Compound, Symmetry, Case, measured, Functional, Result
Bi₃Ga₂In, "P3m1, No. 156", "(0001) biaxial strain, ε = +0.8%", -, DFT (PBEsol), a 4.597 Å; cell length c 11.18 Å; density ρ 7.150 g/cm^3; mean nearest-neighbor separation 2.773 Å; shortest Bi nearest-neighbour distance 2.740 Å; longest Bi bond length in the first coordination shell 2.904 Å
α-GaN, -, "(112̄0) biaxial strain, ε = +2.4%", "unstrained GaN (wurtzite, P63mc): density 6.15 g/cm³; unstrained GaN (α, P63mc): a = 3.189, c = 5.184 Å", DFT (PBEsol), a 3.229 Å; cell length c 5.310 Å; density ρ 5.910 g/cm^3; mean nearest-neighbor separation 1.960 Å; shortest N nearest-neighbour distance 1.960 Å; longest N bond length in the first coordination shell 1.986 Å
Zr2NTe, Pmm2, -3% biaxial strain in the (100) plane, -, DFT (PBE), a 3.321 Å; b-axis lattice constant 3.331 Å; cell length c 6.359 Å; density ρ 7.650 g/cm^3; mean nearest-neighbor separation 2.512 Å; shortest Zr nearest-neighbour distance 2.372 Å
HfBeSi, "P6₃/mmc, No. 194", -, -, DFT (PBEsol), a 3.686 Å; cell length c 7.047 Å; density ρ 8.635 g/cm^3; mean nearest-neighbor separation 2.340 Å